With DFT-r2SCAN, we obtain for Cu-for-Ni substitution at the (111) twin interface in MnP-type NiSi (substituting for Ni 2.5 Å from the boundary plane, one solute atom per 1.14 nm²) (remark: not checked against measurements) an E_seg relative to a substitutional site in bulk NiSi (negative if bound) of -0.09 eV.